Cu4Ge2Se3S3 (Pmm2) (Pmm2 order with 50% unlike pairs) was studied in r2SCAN meta-GGA, where its density of electronic states g(E) within roughly 0.4 eV on either side of the Fermi level equals 0.337 states/eV per atom and its energy per atom referenced to the Pmm2-ordered phase with 56% unlike pairs equals 70.09 meV/atom.
Within r²SCAN+rVV10, PtIn2 (I4/mcm) is found to have a density of electronic states g(E) within roughly 0.4 eV on either side of the Fermi level of 0.381 states/eV per atom.
Within optPBE-vdW, W2Rh2CoAl5 (P-1) (chemically ordered, C2/m) is found to have a density of electronic states g(E) within roughly 0.4 eV on either side of the Fermi level of 0.459 states/eV per atom.
Ti5S4Se6 (Cm) (Cm-type order, 50% pairs of dissimilar atoms) was studied in rSCAN, where its density of electronic states g(E) within roughly 0.4 eV on either side of the Fermi level equals 0.265 states/eV per atom.
Within DFT (PBEsol), Mn3FeNi12 (Im-3m) (remark: doubtful) is found to have a density of electronic states g(E) within roughly 0.4 eV on either side of the Fermi level of 0.980 states/eV per atom and a max. atomic spin moment m_s of 3.085 μB.
Within MS1, Rh5Co (P4/mmm) (uniaxially strained by -3% along [001]) is found to have a density of electronic states g(E) within roughly 0.4 eV on either side of the Fermi level of 1.219 states/eV per atom and a max. atomic spin moment m_s of 2.037 μB.
WCo2Pt (I-4m2) (antiferromagnetic order between adjacent (100) planes) was studied in DFT (PBEsol), where its density of electronic states g(E) within roughly 0.4 eV on either side of the Fermi level equals 1.231 states/eV per atom and its energy relative to the ferromagnetically initialized state equals 24.72 meV per Co atom.
Cs2CrClBr5 (I4mm) (NSP calculation) was studied in r2SCAN meta-GGA, where its density of electronic states g(E) within roughly 0.4 eV on either side of the Fermi level equals 0.919 states/eV per atom and its ΔE vs. ferromagnetic start equals 1740 meV per Cr atom.
Within r2SCAN meta-GGA, Cu3Mo13 (Amm2) (+1.5% shear strain between [100] and [001]) is found to have a density of electronic states g(E) within roughly 0.4 eV on either side of the Fermi level of 0.769 states/eV per atom, an E_strain of 1.080 meV/atom and a τ_shear of 1.539 GPa.
Y3MnAl3SiGe (P-6) (magnetic ordering: ferromagnetic) was studied in HSE06 hybrid DFT, where its density of electronic states g(E) within roughly 0.4 eV on either side of the Fermi level equals 0.336 states/eV per atom, its spin polarization near E_F equals 5.57 % and its max. atomic spin moment m_s equals 3.608 μB.
Within DFT (PBEsol), ZrTaCoNi3 (Cm) (Cm-type order, 33% pairs of dissimilar atoms) is found to have a density of electronic states g(E) within roughly 0.4 eV on either side of the Fermi level of 1.115 states/eV per atom and an energy relative to the ordered R3m structure of -3.819 meV/atom.
Within BLYP, Ru2TaVO8 (Imm2) is found to have a density of electronic states g(E) within roughly 0.4 eV on either side of the Fermi level of 0.445 states/eV per atom.
Ti8C2N3 (C2/m) was studied in r2SCAN meta-GGA, where its density of electronic states g(E) within roughly 0.4 eV on either side of the Fermi level equals 0.507 states/eV per atom.
Cu4Ge2SeSTe4 (Cm) was studied in MS2, where its density of electronic states g(E) within roughly 0.4 eV on either side of the Fermi level equals 0.287 states/eV per atom.
NbCo2 (P63/mmc) (-4.5% biaxial strain in the (10-10) plane) was studied in r2SCAN meta-GGA, where its density of electronic states g(E) within roughly 0.4 eV on either side of the Fermi level equals 1.127 states/eV per atom, its spin polarization near E_F equals -12.08 % and its max. atomic spin moment m_s equals 1.784 μB.
Within DFT (PBEsol), TiAl3Cu12 (Fmm2) (uniaxially strained by +0.5% along [100]) is found to have a density of electronic states g(E) within roughly 0.4 eV on either side of the Fermi level of 0.318 states/eV per atom, an E_strain of 0.182 meV/atom and a uniaxial stress (tension positive) of 1.148 GPa.
Within r²SCAN+rVV10, Ni6CoSi7 (P4/mmm) (-0.5% (100) biaxial strain) is found to have a density of electronic states g(E) within roughly 0.4 eV on either side of the Fermi level of 0.331 states/eV per atom.
Mo2TaSnS8 (Amm2) was studied in HSE06+D3(BJ), where its density of electronic states g(E) within roughly 0.4 eV on either side of the Fermi level equals 0.249 states/eV per atom.
La4ZnCd2HgSi4 (C2) (at 4.5 GPa) was studied in BLYP, where its density of electronic states g(E) within roughly 0.4 eV on either side of the Fermi level equals 0.625 states/eV per atom.
Ti8Ir3Ag (P4/mmm) was studied in DFT-LDA, where its density of electronic states g(E) within roughly 0.4 eV on either side of the Fermi level equals 0.558 states/eV per atom.
Fe2Pd9Bi (I4/mmm) (external pressure of 5 GPa) was studied in DFT (PBEsol) (remark: not the ground state), where its density of electronic states g(E) within roughly 0.4 eV on either side of the Fermi level equals 0.891 states/eV per atom, its spin polarization near E_F equals -46.17 % and its max. atomic spin moment m_s equals 3.360 μB.
HfZr2Co9 (R-3m) was studied in r2SCAN meta-GGA, where its density of electronic states g(E) within roughly 0.4 eV on either side of the Fermi level equals 1.390 states/eV per atom.
GaAs5 (Cc) (external pressure of 8 GPa) was studied in LDA+SOC, where its density of electronic states g(E) within roughly 0.4 eV on either side of the Fermi level equals 0.341 states/eV per atom.
NbSnS4 (Pmmn) was studied in DFT-LDA, where its density of electronic states g(E) within roughly 0.4 eV on either side of the Fermi level equals 0.523 states/eV per atom.
ZrCd2 (I41/amd) (-2.25% (001) biaxial strain) was studied in r2SCAN meta-GGA, where its density of electronic states g(E) within roughly 0.4 eV on either side of the Fermi level equals 0.837 states/eV per atom, its E_strain equals 6.850 meV/atom and its mean in-plane normal stress in the tension-positive convention equals -2.280 GPa.
Within r2SCAN meta-GGA, VPd2Cu (Fmmm) is found to have a density of electronic states g(E) within roughly 0.4 eV on either side of the Fermi level of 0.678 states/eV per atom and a max. atomic spin moment m_s of 1.827 μB.
CrPt (P4/mmm) (uniaxially strained by -2% along [001]) was studied in DFT-LDA, where its density of electronic states g(E) within roughly 0.4 eV on either side of the Fermi level equals 1.064 states/eV per atom and its max. atomic spin moment m_s equals 1.582 μB. Experiment gives unstrained CrPt (CuAuI type, P4/mmm) an ordered moment of 2.24 μB (for Cr, 300 K, atomically ordered).
Within DFT-LDA, SnPb8Si3 (P3m1) is found to have a density of electronic states g(E) within roughly 0.4 eV on either side of the Fermi level of 0.520 states/eV per atom.
HfZr2TiN4 (C2) was studied in HSE06 hybrid DFT, where its density of electronic states g(E) within roughly 0.4 eV on either side of the Fermi level equals 0.296 states/eV per atom.
NbZrW2C4 (P2/m) was studied in SCAN+rVV10, where its density of electronic states g(E) within roughly 0.4 eV on either side of the Fermi level equals 0.334 states/eV per atom.
HfZrW2C2N2 (C2/m) (lattice parameters set to HfZrTi2C2N2 values) was studied in r2SCAN meta-GGA, where its density of electronic states g(E) within roughly 0.4 eV on either side of the Fermi level equals 0.400 states/eV per atom.
TaNb2Mo3 (P4/mmm) was studied in r2SCAN meta-GGA, where its density of electronic states g(E) within roughly 0.4 eV on either side of the Fermi level equals 0.699 states/eV per atom.